Calculated properties

With MPB, on r²SCAN with the gap of HSE06, we obtain for Pb2BiMgTiNbO9 (P3c1) a minimum pitch between two waveguides at 450 nm of 526 nm. With r2SCAN meta-GGA, we obtain for Ni2Al3Si (P-4m2) a net spin moment of 0.00 μB per atom. Calculations on GaS2 (R3m) (wavelength: 633, thickness: 10) with r2SCAN meta-GGA yield an absolute reflectance anisotropy between polarizations at 633 nm of 0 points. Calculations on the molybdenum oxide Mo₂O₃ (R-3c) (temperature: 300, grain: 20) with r²SCAN+U yield a r2SCAN+U BTE 4ph share of heat-carrying phonon scattering at T = 300 K of 2.1 % and a phonon mean free path at 50% cumulative lattice thermal conductivity at 300 K (BTE, r2SCAN+U) of 103.5 nm. With r²SCAN's bands fitted to HSE06's (without spin-orbit coupling), we obtain for ordered Cd₀.₅Zn₀.₅Sb₀.₅As₀.₅ (P2₁2₁2₁) (temperature: 600, bands: hse06, carriers: holes, doping: 19) a HSE06 energy gap Eg of the underlying band structure of 0.60 eV. With r2SCAN meta-GGA, we obtain for TiNb₂Ga intermetallic (Ama2) a formation energy of -0.28 eV/atom. With HSE06 hybrid DFT, we obtain for Hf(CN₂)₂ (Pbcn) a BTE-calculated κ_latt in the direction of easiest heat flow at 300 K (DFT-HSE06) of 2.95 W/m-K. With isotropic Eliashberg theory in r²SCAN, we obtain for the zirconium niobium germanide ZrNbGe (I4/mmm) a Tc (iso. Eliashberg, r2SCAN) of 0.1 K. With r2SCAN meta-GGA, we obtain for Y₂Sc₂Te₃Se₂S₂ (P2/m) an average volume per atom of 29.4 Å^3/atom. Calculations on Ni₂ZnGa intermetallic (Pmm2) with r2SCAN meta-GGA yield a formation energy of -0.24 eV/atom. Calculations on the calcium magnesium tin sulfide CaMgSn₂S₄ (R-3m) with r²SCAN+rVV10 yield an εs of 64.7. Calculations on 1T-SnSe₂ with PBEsol, with the gap widened to HSE06's yield an optical dielectric constant ε∞ with the gap opened to match HSE06 of 10.8 and a static dielectric constant with the band gap corrected to the HSE06 value of 18.4.